Crystal & Space group & Method & Result \\
\hline
monoclinic Sr4Ga(CN2)N3 & P21/c & r²SCAN shifted to the HSE06 gap & calculated onset above band gap 0.58 eV; onset of direct absorption at 10 per μm 3.57 eV; direct absorption at 589 nm 0.00 per μm; efficiency of an ideal solar cell 0.5 μm thick by direct absorption 5.2 % \\
tetragonal BaCa2Ga2 & I4/mmm & DFT (r2SCAN) & quadrupole coupling size (Ca) 0.203 MHz; highest NQR line (Ca) 0.044 MHz; field gradient Vzz (Ga) -2.53 ×10²¹ V/m²; field gradient's asymmetry (Ga) 0.00; quadrupole coupling size (Ga) 10.5 MHz; highest NQR line (Ga) 5.23 MHz \\
orthorhombic SrLa3Au2 & Pmc21 & DFT (r2SCAN) & field gradient Vzz (Sr) 0.73 ×10²¹ V/m²; field gradient's asymmetry (Sr) 0.80; quadrupole coupling size (Sr) 5.40 MHz; highest NQR line (Sr) 0.851 MHz \\
monoclinic RhPd8Pt2 & C2/m & DFT (r2SCAN) & magnetisation 0.40 T; spin polarisation at Fermi level -49 % \\
K3Sm3NpS8 & R-3m & r²SCAN+rVV10 & mean electron effective mass 4.40 m_e \\
(NH4)4(CO3)(HCO3)2·H2O & Fmm2 & r²SCAN+rVV10 & energy above hull 0.0 meV/atom; cohesive energy 4.09 eV/atom; density 1.58 g/cm³ \\
tetragonal TaRuAu & I4mm & DFT (r2SCAN) & states at the Fermi level 0.089 per eV per atom \\
MnCo4Al5 & P4/mmm & DFT (r2SCAN) & shear modulus 111 GPa; Young's modulus 268 GPa; Poisson ratio 0.20; density 6.02 g/cm³; hydrostatic bulk modulus 150 GPa; universal anisotropy index 0.78 \\
orthorhombic K2PdBr2Cl2 & Pmm2 & r²SCAN+rVV10 & mean electron effective mass 0.90 m_e \\
orthorhombic NaPaOS2 & Cmcm & DFT (r2SCAN) & mean Bader basin volume (Na) 9.6 Å³; mean Bader basin volume (Pa) 17.4 Å³; mean Bader basin volume (O) 16.4 Å³; mean Bader basin volume (S) 28.2 Å³ \\
tetragonal Zn2GeSiN4 & I-4 & DFT (r2SCAN) & bulk modulus 202 GPa \\
rhombohedral Rh3Zn3Sb & R-3m & DFT (r2SCAN) & shear modulus 52.2 GPa; Young's modulus 141 GPa; Poisson ratio 0.35; density 9.46 g/cm³; hydrostatic bulk modulus 158 GPa; universal anisotropy index 2.4 \\
trigonal TaNb2Te4S2 & P3m1 & r²SCAN+rVV10 & plasma frequency 1.77 eV; rms Fermi velocity 2.20 ×10⁵ m/s; resistivity times mean free path 42.5 ×10⁻¹⁶ Ω m²; lowest plasma frequency 0.41 eV; highest plasma frequency 2.15 eV; resistivity times mean free path along best axis 29.4 ×10⁻¹⁶ Ω m² \\
rhombohedral Rb2Mo(IO3)6 & R-3 & DFT (r2SCAN) & nearest neighbours (I–O) 1.80 Å; nearest neighbours (Mo–O) 2.01 Å; nearest neighbours (Rb–O) 2.93 Å \\
monoclinic Sr3CuTa2O9 & C2/m & DFT (r2SCAN) & nearest neighbours (Cu–O) 1.91 Å; nearest neighbours (Ta–O) 1.91 Å; nearest neighbours (Sr–O) 2.66 Å \\
rhombohedral Rb2BeGeBr6 & R3 & r²SCAN + SOC & valence spin splitting 17 meV; conduction spin splitting 0.00 meV; conduction spin splitting coefficient α 0.06 eV Å \\
K3Pb2PaS6 & C2/m & hybrid DFT (HSE06) & calculated band gap 2.68 eV \\
tetragonal BaZn2In2 & I4/mmm & DFT (r2SCAN) & mean Bader charge (Ba) 1.22 e; mean Bader charge (Zn) -0.38 e; mean Bader charge (In) -0.23 e \\
monoclinic Co2Ni5Pd4 & C2/m & DFT (r2SCAN) & formation energy 0.03 eV/atom \\
Cs2TlCl3 & R-3c & r²SCAN+rVV10 & distance to the next valence band 0.86 eV \\
cubic Ba2RhHfO6 & Fm-3m & DFT (r2SCAN) & log moment slope with log volume 0.12; hydrostatic bulk modulus 174 GPa \\
Ti5Ta2Nb2 & P-1 & DFT (r2SCAN) & mean Bader basin volume (Ti) 14.0 Å³; mean Bader basin volume (Ta) 23.1 Å³; mean Bader basin volume (Nb) 21.1 Å³ \\
Ba2HoReO6 & Fm-3m & DFT (r2SCAN) & volume 14.6 Å³/atom \\
cubic Ag3(SO4)Cl & P-43m & r²SCAN + SOC & valence spin splitting 0.00 meV; conduction spin splitting 0.00 meV \\